Within HSE06 hybrid DFT, Au substituting for Ta in M'-LuTaO4 (P2/c) (1 in 4) (remark: doubtful: it includes the strain energy of another functional's geometry) is found to have a substitution energy of 12.87 eV.

Vanadium replacing Ti in In$_{5}$Ti$_{2}$ (P4/mbm) (1 out of 8) was studied in r2SCAN meta-GGA, where its substitution energy equals 0.88 eV.

P substituting for Ge in PdGeS (Pca21) (1 in 8) was studied in r2SCAN+SOC (remark: doubtful: it includes the strain energy of another functional's geometry), where its substitution energy equals 0.27 eV.

Al$_{Pt}$ in A15 PtNb$_{3}$ (1 out of 8) was studied in HSE06 hybrid DFT, where its substitution energy equals 0.24 eV.

Bi$_{Se}$ (site 2 of 2) in Al$_{2}$Cu$_{2}$Se$_{3}$Te (C2) (1 out of 12) was studied in DFT (PBEsol), where its substitution energy equals 2.38 eV.

Within r2SCAN meta-GGA, Zr substituting for Cd in chalcopyrite CdSiAs2 (I-42d) (1 in 8) is found to have a substitution energy of 0.59 eV.

Within DFT (PBEsol), Mg$_{Ca}$ in K2NiF4-type calcium orthosilicate (1 out of 10) is found to have a substitution energy of 1.91 eV.

As$_{Se}$ (site 4 of 5) in ZnHg$_{3}$CdSe$_{5}$ (Imm2) (1 out of 15) was studied in r2SCAN+SOC (remark: doubtful: it includes the strain energy of another functional's geometry), where its substitution energy equals 1.65 eV.

Al$_{Mg}$ in Ni$_{2}$LaMgP$_{2}$ (P-3m1) (1 out of 4) was studied in r2SCAN+SOC, where its substitution energy equals 0.04 eV.

Se substituting for P (site 1 of 5) in Al3B5P5As3 (P3m1) (1 in 15) was studied in PET-MAD-S 1.6+D3(BJ) (machine-learned potential) (remark: doubtful: the cells may differ in a second way, such as a distortion that only some of them made, so their differences needn't come from the stated change), where its substitution energy equals 0.80 eV.

Within HSE06 hybrid DFT, Zn$_{Ge}$ in Mg$_{6}$SrGe$_{2}$ (P4/mmm) (1 out of 8) (remark: doubtful) is found to have a substitution energy of 0.58 eV.

Within r2SCAN meta-GGA, Ti$_{Si}$ in linzhiite (iron disilicide) (1 out of 16) is found to have a substitution energy of 0.15 eV.